First-principles data

zinc-blende GaAs (space group F-43m), Pd on Ga's site, charge -1, spin 1, about C3v symmetry, nucleus: As with 4 Ga at 2.45 to 2.47 Å, 6.18 Å from the atom with the most spin, mean of 6 alike by DD-PBE0 on HSE06 geometries (remark: the ground state is unsure; sensitive to the k-mesh; rough, as it's sensitive to the k-mesh) → C_Q(⁷⁵As) -8.17 MHz
alpha-quartz SiO2 (space group P3221), As on Si's site next to Hf on Si's site, charge 0, spin 1/2, about C1 symmetry, nucleus: As with 4 O at 1.72 to 1.86 Å, part of the defect and with the most spin by hybrid DFT (HSE06) (remark: this charge is never the stable one) → C_Q(⁷⁵As) -107 MHz, EFG asymmetry parameter η 0.27, Voronoi spin population of the atom 0.434 electrons, integrated s spin density inside the atomic PAW sphere 0.166 electrons, p-projected spin magnetization within the atom's PAW sphere 0.115 electrons, integrated d spin density inside the atomic PAW sphere 0.017 electrons